[r²SCAN] monoclinic Ti4PS5 [C2/m]: V_zz at the P nucleus = -0.33 ×10²¹ V/m², (V_xx − V_yy)/V_zz at the P site = 0.89
[r²SCAN] monoclinic Sc2HfNbN4 [P2/m]: V_zz at the Hf nucleus = -2.76 ×10²¹ V/m², (V_xx − V_yy)/V_zz at the Hf site = 1, Hf quadrupolar coupling constant C_Q (absolute value) = 225 MHz, Hf NQR frequency ν_NQR (highest line) = 43.0 MHz, V_zz at the Nb nucleus = 1.50 ×10²¹ V/m², (V_xx − V_yy)/V_zz at the Nb site = 0.85
[r²SCAN] Au6GaSb2 [C2/m]: V_zz at the Ga nucleus = -9.96 ×10²¹ V/m², (V_xx − V_yy)/V_zz at the Ga site = 0.65, Ga quadrupolar coupling constant C_Q (absolute value) = 41.2 MHz, Ga NQR frequency ν_NQR (highest line) = 22.0 MHz, V_zz at the Sb nucleus = -11.1 ×10²¹ V/m², (V_xx − V_yy)/V_zz at the Sb site = 0.13
[r2SCAN+rVV10] triclinic C16H10CuF6N2O2 [P-1]: V_zz at the Cu nucleus = -6.71 ×10²¹ V/m², (V_xx − V_yy)/V_zz at the Cu site = 0.46, Cu quadrupolar coupling constant C_Q (absolute value) = 35.7 MHz, Cu NQR frequency ν_NQR (highest line) = 18.5 MHz